First-principles data

Q: What does WC give for Br_Se (site 3 of 4) in MgPb2Se3 (P-3m1) (1 out of 18) (remark: doubtful: it includes the strain energy of another functional's geometry)?
A: The substitutional energy is -0.02 eV.

Task: estimate the HISS result for the (11-20) surface of KInSbH (R3m) (6.8 Å film).
Answer: ionization energy 4.30 eV

Q: What does r2SCAN meta-GGA give for V_Sn (q = 0) in LuPdSn (P31m) (27 atoms per supercell)?
A: The DOS within ~0.4 eV of E_F is 0.403 states/eV per atom.

Q: What does HISS give for the (10-10) surface of Y3NiIn2Ga3 (P-62m) (6.1 Å film)?
A: The work function φ is 3.60 eV.